Computed values

a single Co adatom at an A step (with a square microfacet) of Cu(111) was studied in GGA-PBEsol (remark: the same calculation in r2SCAN+rVV10 missed its lab check on barriers), where its terrace migration energy for hopping, upper terrace equals 0.050 eV, its activation energy for adatom hopping along the foot of the step equals 0.428 eV, its E_hop for descent over the step (from the upper edge) equals 0.781 eV, its E_ES (hopping), descent saddle relative to terrace saddle equals 0.707 eV, its exchange barrier for interlayer transport down the step, measured from the upper-edge site equals 0.289 eV and its Ehrlich–Schwoebel barrier for exchange (step-descent saddle energy minus terrace saddle energy) equals 0.215 eV.

Within GGA-PBEsol, a single Ta adatom at a close-packed step of Mo(110) (remark: the same calculation in r2SCAN+rVV10 missed its lab check on barriers) is found to have a terrace migration energy for hopping, upper terrace of 0.562 eV, an activation energy for adatom hopping along the foot of the step of 0.629 eV, an E_hop for descent over the step (from the upper edge) of 1.712 eV, an E_ES (hopping), descent saddle relative to terrace saddle of 1.545 eV, an exchange barrier for interlayer transport down the step, measured from the upper-edge site of 0.638 eV and an Ehrlich–Schwoebel barrier for exchange (step-descent saddle energy minus terrace saddle energy) of 0.471 eV.

an isolated Pd adatom at a close-packed step edge of W(110) was studied in r2SCAN+rVV10 (remark: this method missed its lab check on barriers; the slab's magnetism may be an artefact), where its terrace migration energy for hopping, upper terrace equals 0.524 eV, its activation energy for adatom hopping along the foot of the step equals 0.356 eV, its E_hop for descent over the step (from the upper edge) equals 0.771 eV and its E_ES (hopping), descent saddle relative to terrace saddle equals 0.404 eV.

Within GGA-PBEsol, a single Ti adatom at a type-A step edge (square microfacet) of Ru(0001) (remark: the same calculation in r2SCAN+rVV10 missed its lab check on barriers) is found to have a terrace migration energy for hopping, upper terrace of 0.344 eV, an activation energy for adatom hopping along the foot of the step of 0.644 eV, an E_hop for descent over the step (from the upper edge) of 0.634 eV, an E_ES (hopping), descent saddle relative to terrace saddle of 0.674 eV, an exchange barrier for interlayer transport down the step, measured from the upper-edge site of 0.419 eV and an Ehrlich–Schwoebel barrier for exchange (step-descent saddle energy minus terrace saddle energy) of 0.458 eV.

Within RPBE, an Ir monomer at a B step, the kind with triangular microfacets, on Ir(111) (remark: the same calculation in r2SCAN+rVV10 missed its lab check on barriers) is found to have a terrace migration energy for hopping, upper terrace of 0.373 eV, an activation energy for adatom hopping along the foot of the step of 0.879 eV, an E_hop for descent over the step (from the upper edge) of 0.377 eV, an E_ES (hopping), descent saddle relative to terrace saddle of -0.274 eV, an exchange barrier for interlayer transport down the step, measured from the upper-edge site of 0.632 eV and an Ehrlich–Schwoebel barrier for exchange (step-descent saddle energy minus terrace saddle energy) of -0.019 eV.

a single Rh adatom at an A-type step on Rh(111) with 50% Ge in the edge row, at every other site was studied in r2SCAN+rVV10 (remark: this method missed its lab check on barriers; the adatom is metastable, as it's lower once it enters or rearranges the surface; the slab's magnetism may be an artefact; the added element's arrangement is assumed), where its terrace migration energy for hopping, upper terrace equals 0.103 eV, its activation energy for adatom hopping along the foot of the step equals 0.714 eV, its E_hop for descent over the step (from the upper edge) equals 0.706 eV, its E_ES (hopping), descent saddle relative to terrace saddle equals 0.357 eV, its exchange barrier for interlayer transport down the step, measured from the upper-edge site equals 0.055 eV and its Ehrlich–Schwoebel barrier for exchange (step-descent saddle energy minus terrace saddle energy) equals -0.294 eV.

an individual Co adatom at the Pt(111) B-step with triangular microfacets was studied in r2SCAN+rVV10 (remark: this method missed its lab check on barriers; the slab's magnetism may be an artefact), where its terrace migration energy for hopping, upper terrace equals 0.208 eV, its activation energy for adatom hopping along the foot of the step equals 0.358 eV, its E_hop for descent over the step (from the upper edge) equals 0.500 eV, its E_ES (hopping), descent saddle relative to terrace saddle equals 0.372 eV, its exchange barrier for interlayer transport down the step, measured from the upper-edge site equals 0.435 eV and its Ehrlich–Schwoebel barrier for exchange (step-descent saddle energy minus terrace saddle energy) equals 0.307 eV.

Within GGA-PBEsol, an Al self-adatom at a close-packed step on Al(100) (remark: the same calculation in r2SCAN+rVV10 missed its lab check on barriers) is found to have a terrace migration energy for hopping, upper terrace of 0.576 eV, an activation energy for adatom hopping along the foot of the step of 0.275 eV, an E_hop for descent over the step (from the upper edge) of 0.781 eV, an E_ES (hopping), descent saddle relative to terrace saddle of 0.216 eV, an exchange barrier for interlayer transport down the step, measured from the upper-edge site of 0.325 eV and an Ehrlich–Schwoebel barrier for exchange (step-descent saddle energy minus terrace saddle energy) of -0.240 eV.